Simulation summary

PBEsol at r2SCAN's lattice predicts that a N–vacancy defect pair (N_O–V_La) in rhombohedral perovskite lanthanum aluminate (charge +1, C1 symmetry, local vibrational mode: the 2nd highest of 2 found about its light atoms, an asymmetric O-N-O stretch) (remark: its lab check passed, but had no case like this) has a wave number within the harmonic approximation of 884 cm^-1.
r²SCAN gives a S–Si defect pair (S_C–Si_C) in 4H-silicon carbide (4H polytype, charge +2, C1 symmetry, local vibrational mode: the 3rd highest of 3, mainly a stretch of Si-Si, in a phonon gap) (remark: its lab check passed, but had no case like this) a wave number within the harmonic approximation of 652 cm^-1, a harmonic LVM frequency ω with ³⁰Si instead of ²⁸Si as the defect Si atom of 645 cm^-1 and a harmonic frequency for ³⁰Si substituted for ²⁸Si on a single Si atom 2.15 Å from the defect Si of 646 cm^-1.